DFT results

compound, space group, theory, result
Cu4Sb, I4/m, r2SCAN, Bader volume averaged over Cu sites 12.3 Å³; Bader volume averaged over Sb sites 19.6 Å³
Tl2HfI4Br2, C2/m, r2SCAN+rVV10, Bader volume averaged over Tl sites 33.4 Å³; Bader volume averaged over Hf sites 13.3 Å³; Bader volume averaged over I sites 44.0 Å³; Bader volume averaged over Br sites 35.7 Å³